Calculated properties

wurtzite AlN, substitutional Si on the Al site paired with substitutional Zr on the Al site (Si_Al–Zr_Al), charge 0, spin 1, about C1 symmetry, nucleus: Al with 4 N at 1.84 to 1.90 Å, 3.22 Å from the atom with the most spin
functional: hybrid DFT (HSE06)
remark: the isotropic part lacks core polarization
isotropic component of the aluminum-27 hyperfine interaction: 11.3 MHz
b(²⁷Al) = (A∥ − A_iso)/2: 0.77 MHz